Compound; System; Functional; Remark; In 1s XPS binding energy shift (initial-state approximation) referenced to the mean of all In sites in the defect-free film [eV]; Change in the atom's initial-state In 1s binding energy on introducing the defect [eV]
amorphous InGaZnO4; "In atom (neighbours O at 2.15, 2.16, 2.25, 2.34 and 2.42 Å; H at 1.79 Å; nearest metal Zn at 3.06 Å; 1.79 Å from the defect) at an O vacancy holding one H (charge -1; as H on metal; the missing O was bonded to 1 In, 1 Ga and 1 Zn; nearest metals In at 1.8 Å, Zn at 1.9 Å, Ga at 2.1 Å, In at 2.7 Å and In at 3.5 Å)"; r²SCAN; "not checked against measurements; a learned potential made the glass; it may ionize in a larger cell; metals trap two of the electrons, and in HSE06 such forms are almost never as stable as charge +1; without the cell's charged background, about 0.2 eV higher per unit of positive charge; with the core hole its sign may differ"; -0.04; -0.44